Computed values

wurtzite AlN (P63mc), interstitial Mo
functional: r²SCAN with HSE06 band edges
remark: a lower state may be missing; less sure for a partly filled d or f shell; an unsure finite-size correction; the host's gap may be too narrow
triple donor level (3+/2+) above Ev: 1.87 eV
triple donor level (3+/2+) below Ec: 3.72 eV
double donor level (2+/+) above Ev: 2.81 eV
double donor level (2+/+) below Ec: 2.78 eV

Al-doped m-HfO₂ (P21/c), 12.5 cat% Al, with 3.12% compensating O vacancies, in-plane lattice fixed to the polar phase's (001) plane at -2% biaxial strain, most stable orientation of this phase, one Hf₂₈Al₄O₆₂ special quasirandom structure
functional: HSE06 on r²SCAN+rVV10 geometries
remark: not checked against measurements
calculated VBM–CBM gap (counting any defect levels): 5.6 eV

elementary step BH₃* → BH₂* + H* on B-covered Rh(111) with 23.8 preadsorbed B atoms per nm², 1.01 nm² surface supercell
functional: r²SCAN+rVV10//rev-vdW-DF2
remark: the same calculation in rev-vdW-DF2 missed its lab check on clean surfaces' barriers; the surface itself rearranges; the layer rearranges into a lower form than its reference; an adsorbed state may be short-lived; the layer has a lower arrangement that the search missed; counts from the reactant's rearranged layer; the top may be too high, as its layer is in a higher form than the reactant's; the slab's lower magnetic state isn't used
activation energy from the adsorbed reactant: 0.21 eV
reverse Ea relative to isolated adsorbed products: 0.09 eV

the reaction cyclo[C(CCH)CHCHCHCHCH]* → cyclo[C(CCH)CCHCHCHCH]* + H* on Mo(110) precovered with 10.7 O per nm², 1.12 nm² cell
functional: harmonic transition-state theory on optB88-vdW//rev-vdW-DF2
remark: the same calculation in rev-vdW-DF2 missed its lab check on clean surfaces' barriers; the layer rearranges into a higher form than its reference, and a lower one may exist; the layer has a lower arrangement that the search missed
base-10 logarithm of the forward reaction rate constant in s⁻¹ at 200 °C: -1.3
base-10 logarithm of the forward reaction rate constant in s⁻¹ at 300 °C: 1.2
base-10 logarithm of the forward reaction rate constant in s⁻¹ at 400 °C: 3.0

elementary step COOH* + * → CO* + OH* on Si-terminated NbSi₂(101̄2)
functional: rev-vdW-DF2
remark: not checked against measurements
reaction energy at infinite separation of the adsorbed species: -1.13 eV

β-Ga₂O₃ (C2/m), interstitial O (Oᵢ), most stable configuration of each charge state
functional: DFT-HSE06
remark: the supercell may bias an open shell's anisotropy; not checked against measurements
change in defect formation energy at -1.5% volumetric strain under hydrostatic deformation, charge state +1, Fermi level at the VBM: 162 meV
change in defect formation energy at +1.5% volumetric strain under hydrostatic deformation, charge state +1, Fermi level at the VBM: -158 meV
formation energy at -2% (001) biaxial strain relative to the unstrained crystal, charge state +1, Fermi level at the valence band maximum: 309 meV
formation energy at +2% (001) biaxial strain relative to the unstrained crystal, charge state +1, Fermi level at the valence band maximum: -167 meV
ΔE^f (q = +1, EF = Ev, σ ∥ [100], ε = -1%): 20 meV
ΔE^f (q = +1, EF = Ev, σ ∥ [100], ε = +1%): -18 meV

wurtzite-type GaN with scandium substituted on 16.7% of the cation sites, (0001) growth plane, +1% biaxial strain, disorder represented by a single quasi-random Ga₄₀Sc₈N₄₈ supercell
functional: r²SCAN+rVV10
remark: this method missed its lab check
ε∞ (E ⊥ c): 5.65
extraordinary component of the high-frequency dielectric tensor, E ∥ c: 5.77

(101) face of alpha-cristobalite SiO₂ carrying 4.9 hydroxyls per square nanometre as single silanols, N atom (in C6H18N3Sn; bonded to 2 C and Sn; accepting an H bond from O; one of 2 alike) of the adsorbed product of the step O-H* + Sn(NMe2)4 → O-Sn(NMe2)3* + HNMe2, at a coverage of 0.61/nm²
functional: r²SCAN ΔSCF on r²SCAN+rVV10 geometries
remark: not checked against measurements; the product may have lower forms
N 1s core-electron binding energy shift (ΔCEBE) relative to N attached to 2 C and one Sn in gaseous Sn(N(CH3)2)4: 1.32 eV
N 1s core-level shift in the initial-state approximation, referenced to N bonded to 2 C and Sn in gaseous tetrakis(dimethylamino)tin: 1.85 eV
final-state (screening) part of the N 1s shift (relative to N bonded to 2 C and Sn in gaseous Sn(NMe2)4): -0.53 eV

wurtzite-type AlN with gadolinium substituted on 8.33% of the cation sites, (0001) film, -1% biaxial strain, Al₄₄Gd₄N₄₈ SQS cell, homogeneous polarization switching via the h-BN-like structure
functional: DFT-PBEsol
remark: not checked against measurements
energy barrier for polarization reversal: 459.1 meV per formula unit
E_reversed − E_initial (dopants fixed in place): 0.6 meV per formula unit

Ir(211) surface reaction cyclo[CH(O)CH₂CH₂CHCHCH₂CH₂CH]* → 1,5-cyclooctadiene* + O*, cod: 1,5-cyclooctadiene
functional: rev-vdW-DF2
remark: this method missed its lab check
activation energy from the adsorbed reactant: 1.00 eV

C6H6 adsorbed on Si-terminated C54-TiSi2(111) precovered with 18.4 Si per nm², 1.36 nm² cell
functional: rev-vdW-DF2
remark: the surface itself rearranges; the layer rearranges into a lower form than its reference; an adsorbed state may be short-lived; the layer is metastable
Bader charge on the adsorbate (net): -1.12 e
adsorption-induced work function change: -0.40 eV
maximum harmonic vibrational wavenumber of the adsorbate: 3080 cm^-1

Si(100)-(2×1), with one H on each dimer atom, band of the rock of CH3 bonded to N (the 2nd highest in wavenumber of 3 such; 2 modes per cell) at the reacting site after the step Si-H* + HfCp(NMe2)3 → Si-Hf(C5H5)(NMe2)2* + HNMe2, 1.2 nm² cell
functional: DFT-PBEsol
remark: not checked against measurements; the product may have lower forms
infrared band strength per cell for out-of-plane polarisation: 2.3 km/mol

O(2×2)/Ru(0001) surface with hcp-site O at 1/4 ML coverage, surface Ru atom (bonded to H and 9 Ru, and to C of the adsorbate; 1.2 Å below the adsorbate-free surface's top heavy atom) beside intact adsorbed Ru(EtCp)2, at a coverage of 0.99/nm²
functional: r²SCAN ΔSCF on r²SCAN+rVV10 geometries
remark: its lab check passed, but had no case like this
Fermi-referenced Ru 3d5/2 XPS binding energy calibrated to a single measured peak: 279.60 eV
binding energy offset of the ruthenium 3d5/2 photoemission peak from the substrate's own peak: -0.39 eV
initial-state part of BE(Ru 3d5/2) − BE(substrate Ru 3d5/2): -0.39 eV
final-state (screening) contribution to the Ru 3d5/2 binding energy shift from the substrate line: 0.00 eV

amorphous multicomponent oxide with In, Ga and Zn cations in a mole ratio of 1:1:2, Zn atom (bonded to 4 O; to 5 O without the defect; 2.40 Å from the defect) at an O vacancy holding one H (charge +1; as H on metal; the missing O was bonded to 1 In, 1 Ga and 1 Zn; nearest metals Ga at 1.6 Å, In at 2.1 Å, Zn at 2.4 Å, Zn at 3.2 Å and Zn at 3.3 Å)
functional: LAK on r²SCAN geometries
remark: such values missed their lab check; a learned potential made the glass
⁶⁷Zn quadrupolar coupling constant C_Q: 32.2 MHz

Be in place of Hf at the 180° domain wall on (010) in polar orthorhombic (Pca21) Hf0.5Zr0.5O2, with the tetragonal pattern reversed and the polar layers in register, which is locally Pbca, cations ordered in planes that alternate along c, charge -2, defect at (0, 0, 0) of the non-polar parent's cell, one defect per 53 Å² of wall, wall moving with oxygen crossing the cation plane
functional: r²SCAN on r²SCAN+rVV10 geometries
remark: not checked against measurements
Eb of the pristine domain wall (same wall area): 0.774 eV

Ga,Ta-codoped polar orthorhombic Hf₀.₅Zr₀.₅O₂ (Pca2₁) with 3.12% Ga and 3.12% Ta on the cation sites, σ = 0, Hf₁₅Zr₁₅GaTaO₆₄ SQS (one configuration), homogeneous P reversal through P4_2/nmc
functional: r²SCAN+rVV10
remark: this method missed its lab check; real films switch at far lower fields
intrinsic coercive field from the maximum slope of the switching path, forward: 11.6 MV/cm
ideal coercive field from the steepest point of the switching energy profile, backward: 11.9 MV/cm